Simulation summary

monoclinic BiSbS3 [C2/m, No. 12]
functional: PBE+D3(BJ)
crystallographic density D_x: 5.910 g/cm^3
avg. NN distance r_NN: 2.571 Å
lattice parameter a: 14.22 Å
b-axis length: 3.843 Å
lattice parameter c: 8.796 Å
β angle of the conventional unit cell: 93.60 °

rhombohedral KLiNb2O6 [R3m, No. 160], ordering with R3m symmetry, 20% of pairs unlike
functional: r²SCAN
enthalpy of formation: -2.37 eV per atom